DFT results

Task: estimate the r²SCAN result for GaCu2Sr in Fm-3m.
Answer: spin polarisation of the current, negative for the minority spin 0.00 %, lowest plasma frequency of any direction 5.84 eV, highest plasma frequency of any direction 5.84 eV, resistivity times mean free path 10.5 10⁻¹⁶ Ω m², resistivity times mean free path, along the best axis 10.5 10⁻¹⁶ Ω m² and resistivity times mean free path, along the worst axis 10.5 10⁻¹⁶ Ω m²

Q: What does r²SCAN give for Pd2BiTe in P-6m2?
A: The spin polarisation of the current, negative for the minority spin is 0.00 %, the lowest plasma frequency of any direction is 4.78 eV, the highest plasma frequency of any direction is 5.46 eV, the resistivity times mean free path is 13.4 10⁻¹⁶ Ω m², the resistivity times mean free path, along the best axis is 12.7 10⁻¹⁶ Ω m² and the resistivity times mean free path, along the worst axis is 15.0 10⁻¹⁶ Ω m².

Q: What does r²SCAN give for Zn3Sc2 in Cmcm?
A: The spin polarisation of the current, negative for the minority spin is 0.00 %, the lowest plasma frequency of any direction is 1.65 eV, the highest plasma frequency of any direction is 5.32 eV, the resistivity times mean free path is 15.4 10⁻¹⁶ Ω m², the resistivity times mean free path, along the best axis is 8.8 10⁻¹⁶ Ω m² and the resistivity times mean free path, along the worst axis is 71.0 10⁻¹⁶ Ω m².

Q: What does r2SCAN+rVV10 give for In4SnBi4 in I4/m?
A: The spin polarisation of the current, negative for the minority spin is 0.00 %, the root-mean-square Fermi velocity is 8.42 10⁵ m/s, the lowest plasma frequency of any direction is 6.04 eV, the resistivity times mean free path is 11.7 10⁻¹⁶ Ω m², the resistivity times mean free path, along the best axis is 11.5 10⁻¹⁶ Ω m² and the resistivity times mean free path, along the worst axis is 11.8 10⁻¹⁶ Ω m².

Q: What does r²SCAN give for Ga2NiSc in Cmcm?
A: The spin polarisation of the current, negative for the minority spin is 0.00 %, the lowest plasma frequency of any direction is 3.35 eV, the highest plasma frequency of any direction is 4.91 eV, the resistivity times mean free path is 15.7 10⁻¹⁶ Ω m², the resistivity times mean free path, along the best axis is 11.1 10⁻¹⁶ Ω m² and the resistivity times mean free path, along the worst axis is 21.3 10⁻¹⁶ Ω m².

Task: estimate the r²SCAN result for PdTe2 in P-3m1.
Answer: spin polarisation of the current, negative for the minority spin 0.00 %, lowest plasma frequency of any direction 5.26 eV, highest plasma frequency of any direction 5.76 eV, resistivity times mean free path 13.5 10⁻¹⁶ Ω m², resistivity times mean free path, along the best axis 12.9 10⁻¹⁶ Ω m² and resistivity times mean free path, along the worst axis 14.8 10⁻¹⁶ Ω m²

Q: What does r²SCAN give for TiCo4Al3 in R-3m?
A: The spin polarisation of the current, negative for the minority spin is 0.00 %, the lowest plasma frequency of any direction is 3.17 eV, the highest plasma frequency of any direction is 3.58 eV, the resistivity times mean free path is 18.3 10⁻¹⁶ Ω m², the resistivity times mean free path, along the best axis is 17.3 10⁻¹⁶ Ω m² and the resistivity times mean free path, along the worst axis is 20.6 10⁻¹⁶ Ω m².

Task: estimate the r²SCAN result for AuGaSn in P4/nmm.
Answer: spin polarisation of the current, negative for the minority spin 0.00 %, lowest plasma frequency of any direction 5.89 eV, highest plasma frequency of any direction 6.64 eV, resistivity times mean free path 13.1 10⁻¹⁶ Ω m², resistivity times mean free path, along the best axis 12.4 10⁻¹⁶ Ω m² and resistivity times mean free path, along the worst axis 15.0 10⁻¹⁶ Ω m²

Q: What does r2SCAN+rVV10 give for Ga2ZnPt2 in P-3m1?
A: The spin polarisation of the current, negative for the minority spin is 0.00 %, the root-mean-square Fermi velocity is 10.00 10⁵ m/s, the lowest plasma frequency of any direction is 5.80 eV, the resistivity times mean free path is 11.2 10⁻¹⁶ Ω m², the resistivity times mean free path, along the best axis is 10.0 10⁻¹⁶ Ω m² and the resistivity times mean free path, along the worst axis is 14.6 10⁻¹⁶ Ω m².

Q: What does r²SCAN give for Hf3LaN4 in P6_3/mmc?
A: The spin polarisation of the current, negative for the minority spin is 0.00 %, the lowest plasma frequency of any direction is 4.75 eV, the highest plasma frequency of any direction is 5.74 eV, the resistivity times mean free path is 13.5 10⁻¹⁶ Ω m², the resistivity times mean free path, along the best axis is 10.4 10⁻¹⁶ Ω m² and the resistivity times mean free path, along the worst axis is 15.8 10⁻¹⁶ Ω m².

Task: estimate the r²SCAN result for InMg2N in P6_3/mmc.
Answer: spin polarisation of the current, negative for the minority spin 0.00 %, lowest plasma frequency of any direction 2.03 eV, highest plasma frequency of any direction 5.80 eV, resistivity times mean free path 18.7 10⁻¹⁶ Ω m², resistivity times mean free path, along the best axis 14.1 10⁻¹⁶ Ω m² and resistivity times mean free path, along the worst axis 54.9 10⁻¹⁶ Ω m²

Q: What does r²SCAN give for γ-Ni3Mo?
A: The spin polarisation of the current, negative for the minority spin is 0.00 %, the lowest plasma frequency of any direction is 2.40 eV, the highest plasma frequency of any direction is 5.69 eV, the resistivity times mean free path is 10.4 10⁻¹⁶ Ω m², the resistivity times mean free path, along the best axis is 4.8 10⁻¹⁶ Ω m² and the resistivity times mean free path, along the worst axis is 28.7 10⁻¹⁶ Ω m².

Task: estimate the r²SCAN result for Hg2Ni3S2 in R-3m.
Answer: spin polarisation of the current, negative for the minority spin 0.00 %, lowest plasma frequency of any direction 2.39 eV, highest plasma frequency of any direction 4.04 eV, resistivity times mean free path 17.4 10⁻¹⁶ Ω m², resistivity times mean free path, along the best axis 13.9 10⁻¹⁶ Ω m² and resistivity times mean free path, along the worst axis 35.1 10⁻¹⁶ Ω m²

Task: estimate the r²SCAN result for InCd2Pd in P6_3/mmc.
Answer: spin polarisation of the current, negative for the minority spin 0.00 %, lowest plasma frequency of any direction 4.70 eV, highest plasma frequency of any direction 7.08 eV, resistivity times mean free path 14.1 10⁻¹⁶ Ω m², resistivity times mean free path, along the best axis 12.0 10⁻¹⁶ Ω m² and resistivity times mean free path, along the worst axis 21.8 10⁻¹⁶ Ω m²

Q: What does r2SCAN+D4 give for GeTe2 in P6_3/mmc?
A: The spin polarisation of the current, negative for the minority spin is 0.00 %, the root-mean-square Fermi velocity is 6.00 10⁵ m/s, the plasma frequency along a is 4.84 eV, the plasma frequency along b is 4.84 eV, the plasma frequency along c is 1.62 eV and the lowest plasma frequency of any direction is 1.62 eV.

Task: estimate the r²SCAN result for A15 Mo3Si in Pm-3n.
Answer: spin polarisation of the current, negative for the minority spin 0.00 %, lowest plasma frequency of any direction 5.75 eV, highest plasma frequency of any direction 5.75 eV, resistivity times mean free path 9.7 10⁻¹⁶ Ω m², resistivity times mean free path, along the best axis 9.7 10⁻¹⁶ Ω m² and resistivity times mean free path, along the worst axis 9.7 10⁻¹⁶ Ω m²

Task: estimate the r2SCAN+rVV10 result for In5Bi2Te in Cm.
Answer: spin polarisation of the current, negative for the minority spin 0.00 %, root-mean-square Fermi velocity 8.62 10⁵ m/s, lowest plasma frequency of any direction 4.88 eV, resistivity times mean free path 15.5 10⁻¹⁶ Ω m², resistivity times mean free path, along the best axis 12.8 10⁻¹⁶ Ω m² and resistivity times mean free path, along the worst axis 18.5 10⁻¹⁶ Ω m²

Q: What does r²SCAN give for La4CaN4 in I4/m?
A: The spin polarisation of the current, negative for the minority spin is -1 %, the lowest plasma frequency of any direction is 2.25 eV, the highest plasma frequency of any direction is 3.01 eV, the resistivity times mean free path is 34.5 10⁻¹⁶ Ω m², the resistivity times mean free path, along the best axis is 25.5 10⁻¹⁶ Ω m² and the resistivity times mean free path, along the worst axis is 41.9 10⁻¹⁶ Ω m².

Task: estimate the r²SCAN result for AuNb in Cmme.
Answer: spin polarisation of the current, negative for the minority spin 0.00 %, lowest plasma frequency of any direction 5.09 eV, highest plasma frequency of any direction 6.92 eV, resistivity times mean free path 8.9 10⁻¹⁶ Ω m², resistivity times mean free path, along the best axis 6.4 10⁻¹⁶ Ω m² and resistivity times mean free path, along the worst axis 13.7 10⁻¹⁶ Ω m²

Q: What does r²SCAN give for rock-salt ScSe in Fm-3m?
A: The spin polarisation of the current, negative for the minority spin is 0.00 %, the lowest plasma frequency of any direction is 6.03 eV, the highest plasma frequency of any direction is 6.03 eV, the resistivity times mean free path is 9.6 10⁻¹⁶ Ω m², the resistivity times mean free path, along the best axis is 9.6 10⁻¹⁶ Ω m² and the resistivity times mean free path, along the worst axis is 9.6 10⁻¹⁶ Ω m².

Q: What does r²SCAN give for Mo2TaTi2 in R-3m?
A: The spin polarisation of the current, negative for the minority spin is 1 %, the lowest plasma frequency of any direction is 3.88 eV, the highest plasma frequency of any direction is 4.12 eV, the resistivity times mean free path is 10.4 10⁻¹⁶ Ω m², the resistivity times mean free path, along the best axis is 10.0 10⁻¹⁶ Ω m² and the resistivity times mean free path, along the worst axis is 10.6 10⁻¹⁶ Ω m².

Q: What does r²SCAN give for D022 Al3V?
A: The spin polarisation of the current, negative for the minority spin is 0.00 %, the lowest plasma frequency of any direction is 1.12 eV, the highest plasma frequency of any direction is 1.33 eV, the resistivity times mean free path is 90.0 10⁻¹⁶ Ω m², the resistivity times mean free path, along the best axis is 65.2 10⁻¹⁶ Ω m² and the resistivity times mean free path, along the worst axis is 111.2 10⁻¹⁶ Ω m².

Q: What does r2SCAN+rVV10 give for Ta5Ge2As in I4/mcm?
A: The spin polarisation of the current, negative for the minority spin is 0.00 %, the root-mean-square Fermi velocity is 5.71 10⁵ m/s, the lowest plasma frequency of any direction is 4.80 eV, the resistivity times mean free path is 12.6 10⁻¹⁶ Ω m², the resistivity times mean free path, along the best axis is 12.4 10⁻¹⁶ Ω m² and the resistivity times mean free path, along the worst axis is 13.0 10⁻¹⁶ Ω m².

Task: estimate the r²SCAN result for D8m Cr5Si3.
Answer: spin polarisation of the current, negative for the minority spin 0.00 %, lowest plasma frequency of any direction 1.03 eV, highest plasma frequency of any direction 1.90 eV, resistivity times mean free path 35.7 10⁻¹⁶ Ω m², resistivity times mean free path, along the best axis 20.8 10⁻¹⁶ Ω m² and resistivity times mean free path, along the worst axis 55.5 10⁻¹⁶ Ω m²